Computed values

| compound | space group | system | method | remark | maximum zone-center phonon frequency (no LO-TO splitting) [cm-1] |
|---|---|---|---|---|---|
| CdHgZn2Te4 | P3m1 | - | DFT-r2SCAN | without LO-TO splitting | 183 |
| TiRu2RhAl2 | Cmmm | - | DFT-HSE06 | without LO-TO splitting | 352 |
| GeSe2 | P63mc | -1.5% (0001) biaxial strain | r2SCAN+rVV10 | without LO-TO splitting | 307 |
| HfTiMnAu | P4mm | - | DFT-PBEsol | without LO-TO splitting | 297 |